Calculated properties

Q: What does PBEsol give for IrPtBa<sub>2</sub>N<sub>2</sub> (P4/mmm)?
A: The magnetization M is 0.00 μ_B/atom.